Calculated properties

Task: estimate the r2SCAN meta-GGA result for the (110) surface of VWPd4 (P4/mmm) (3.9 Å film).
Answer: mean nearest-neighbor separation 2.542 Å, film thickness (nucleus to nucleus) 1.958 Å and minimum nearest-neighbour distance 2.464 Å

Task: estimate the r2SCAN meta-GGA result for the (11-20) surface of BaLa2Pt (R-3m) (10.6 Å film).
Answer: mean nearest-neighbor separation 3.219 Å, film thickness (nucleus to nucleus) 9.374 Å and minimum nearest-neighbour distance 2.812 Å

Q: What does r2SCAN meta-GGA give for a (100)-oriented SnAg₂BeSe₄ surface (I4̄) (8.8-Å-thick slab)?
A: The mean nearest-neighbor separation is 2.357 Å, the film thickness (nucleus to nucleus) is 9.492 Å and the minimum nearest-neighbour distance is 2.116 Å.

Q: What does GGA-PBEsol give for a (100) film of Ga₂AuPdCa (slab thickness of about 8 Å, indexed in the ordered cell, Au atoms nearest the surface replaced with Cd)?
A: The mean nearest-neighbor separation is 2.648 Å, the out-of-plane distance between the outermost atoms is 6.953 Å and the nearest-neighbour distance from a substitution site to the rest of the slab is 2.716 Å.

Task: estimate the r2SCAN meta-GGA result for the (10-10) surface of V2WB6 (P6/mmm) (18.1 Å film).
Answer: mean nearest-neighbor separation 1.910 Å, film thickness (nucleus to nucleus) 16.72 Å and minimum nearest-neighbour distance 1.703 Å

Task: estimate the r2SCAN meta-GGA result for a (010)-oriented Mo₅NbTi surface (Fmm2) (11.2-Å-thick slab).
Answer: mean nearest-neighbor separation 2.681 Å, film thickness (nucleus to nucleus) 9.192 Å and minimum nearest-neighbour distance 2.636 Å

Q: What does GGA-PBEsol give for a (110)-oriented AlCo₂Ti₃ surface (P4/mmm) (4.0-Å-thick slab)?
A: The mean nearest-neighbor separation is 2.399 Å, the film thickness (nucleus to nucleus) is 2.202 Å and the minimum nearest-neighbour distance is 2.336 Å.

Task: estimate the r2SCAN meta-GGA result for a (101)-oriented NiHfY surface (P4/nmm) (14.6-Å-thick slab).
Answer: mean nearest-neighbor separation 2.601 Å, film thickness (nucleus to nucleus) 13.11 Å and minimum nearest-neighbour distance 2.511 Å

Task: estimate the r2SCAN meta-GGA result for a (110)-oriented Ru₂WTi₃ surface (P4/mmm) (4.3-Å-thick slab).
Answer: mean nearest-neighbor separation 2.511 Å, film thickness (nucleus to nucleus) 2.320 Å and minimum nearest-neighbour distance 2.493 Å

Q: What does GGA-PBEsol give for a (110) film of Pt3Ag7 (about 9 Å thick ({111} on the underlying cubic axes), with Hg for the outermost Ag)?
A: The mean nearest-neighbor separation is 2.759 Å, the out-of-plane distance between the outermost atoms is 8.263 Å and the nearest-neighbour distance from a substitution site to the rest of the slab is 2.693 Å.

Task: estimate the r2SCAN meta-GGA result for the (11-20) surface of LaPt4CuGa2 (R-3m) (6.4 Å film).
Answer: mean nearest-neighbor separation 2.591 Å, film thickness (nucleus to nucleus) 4.564 Å and minimum nearest-neighbour distance 2.469 Å

Q: What does r2SCAN meta-GGA give for a (112̄0)-oriented Ir₃Si₂ surface (P3̄m1) (6.0-Å-thick slab)?
A: The mean nearest-neighbor separation is 2.373 Å, the film thickness (nucleus to nucleus) is 4.035 Å and the minimum nearest-neighbour distance is 2.345 Å.

Q: What does r2SCAN meta-GGA give for a (001)-oriented lacunar spinel GaTi₄S₈ surface (4.9-Å-thick slab)?
A: The mean nearest-neighbor separation is 2.324 Å, the film thickness (nucleus to nucleus) is 2.756 Å and the minimum nearest-neighbour distance is 2.318 Å.

Q: What does GGA-PBEsol give for the (100) surface of TaVO5 (P4/n) (13.6 Å film)?
A: The mean nearest-neighbor separation is 1.742 Å, the film thickness (nucleus to nucleus) is 13.07 Å and the minimum nearest-neighbour distance is 1.576 Å.

Q: What does r2SCAN+rVV10 give for a sheet of Tl5InS4 (C2/m) (2 layers)?
A: The mean nearest-neighbor separation is 2.774 Å, the out-of-plane distance between the outermost atoms is 15.07 Å and the avg. interlayer spacing is 8.562 Å.

Task: estimate the r2SCAN meta-GGA result for a (001)-oriented Al₂Zn₄Sc₃ surface (C2/m) (7.3-Å-thick slab).
Answer: mean nearest-neighbor separation 2.621 Å, film thickness (nucleus to nucleus) 5.262 Å and minimum nearest-neighbour distance 2.498 Å

Task: estimate the GGA-PBEsol result for a (110)-oriented GaCr₃C surface (Cmcm) (5.4-Å-thick slab) (remark: doubtful).
Answer: mean nearest-neighbor separation 1.996 Å, film thickness (nucleus to nucleus) 4.511 Å and minimum nearest-neighbour distance 1.831 Å

Q: What does r2SCAN meta-GGA give for the (010) surface of MnOF2 (P21/c) (12.3 Å film)?
A: The mean nearest-neighbor separation is 1.790 Å, the film thickness (nucleus to nucleus) is 11.21 Å and the minimum nearest-neighbour distance is 1.271 Å.

Task: estimate the r2SCAN meta-GGA result for a (010)-oriented Al₂Ga₄Ca₃ surface (C2/m) (4.4-Å-thick slab).
Answer: mean nearest-neighbor separation 2.733 Å, film thickness (nucleus to nucleus) 3.202 Å and minimum nearest-neighbour distance 2.475 Å

Q: What does r2SCAN meta-GGA give for a (100)-oriented Si₄CGe₃ surface (I4̄2m) (13.1-Å-thick slab)?
A: The mean nearest-neighbor separation is 2.125 Å, the film thickness (nucleus to nucleus) is 11.42 Å and the minimum nearest-neighbour distance is 1.930 Å.

Q: What does GGA-PBEsol give for the (100) surface of KMnF₃ (potassium manganese fluoride) (P2₁/m) (8.8-Å-thick slab) (remark: not the ground state)?
A: The mean nearest-neighbor separation is 2.145 Å, the film thickness (nucleus to nucleus) is 7.875 Å and the minimum nearest-neighbour distance is 1.930 Å.

Q: What does HSE06 hybrid DFT give for a (110)-oriented ZnCaTeO₅ surface (C2/c) (10.1-Å-thick slab)?
A: The mean nearest-neighbor separation is 1.942 Å, the film thickness (nucleus to nucleus) is 8.534 Å and the minimum nearest-neighbour distance is 1.831 Å.

Task: estimate the r2SCAN meta-GGA result for a (110)-oriented SnHgCa₂ surface (Fm3̄m) (13.3-Å-thick slab).
Answer: mean nearest-neighbor separation 3.261 Å, film thickness (nucleus to nucleus) 10.79 Å and minimum nearest-neighbour distance 3.212 Å

Q: What does HSE06 hybrid DFT give for a (010)-oriented ordered PbS₀.₂Te₀.₈ surface (C2/m) (6.7-Å-thick slab)?
A: The mean nearest-neighbor separation is 2.949 Å, the film thickness (nucleus to nucleus) is 4.661 Å and the minimum nearest-neighbour distance is 2.625 Å.